| Formula | Symmetry | System | expt. | Functional | E_f [eV/atom] |
|---|---|---|---|---|---|
| C14 Laves phase TaFe2 | - | - | formation enthalpy -13.8 kcal/mol (298 K) | GGA-PBEsol | -0.25 |
| La2SnO4 | C2/c, monoclinic | - | - | r²SCAN+rVV10 | -3.10 |
| NaRh2NbO6 | R-3, rhombohedral | spin polarisation off | - | r²SCAN | -1.79 |
| 3R-MoS2 | - | - | MoS2 (P63/mmc): formation enthalpy -65.8 kcal/mol (298 K) | r²SCAN+D4 | -1.00 |
| LaScC2 | C2/m, monoclinic | - | - | r²SCAN+rVV10 | -0.31 |
| Ru7C | R-3m | no spin | - | r²SCAN | 0.07 |
| Sr3O2 | P4/nmm, tetragonal | - | - | r²SCAN | -2.35 |
| Ba2MoN2 | C2/m, monoclinic | - | - | r²SCAN | -0.70 |
| NiPd2 | P4/mmm, tetragonal | - | - | r²SCAN | 0.00 |
| Fe4N | P63/mmc, hexagonal | - | Fe4N (Pm-3m): formation enthalpy -2.55 kcal/mol (298 K) | r²SCAN | 0.02 |
| Rh5AuC4 | R-3m, rhombohedral | - | - | r²SCAN | 0.28 |
| WO3(N2O4) | Imm2, orthorhombic | - | - | r²SCAN+rVV10 | -0.92 |
| Ag2BiGeO5 | P21/c, monoclinic | - | - | r²SCAN+rVV10 | -1.00 |
| MgPO4 | C2/m, monoclinic | spin polarisation off | - | r²SCAN+U | -2.48 |
| Li3Ga3Ge2Si | P-4m2 | - | - | r²SCAN | -0.30 |
| Mn3AlSi2 | P4mm, tetragonal | - | - | r²SCAN | -0.24 |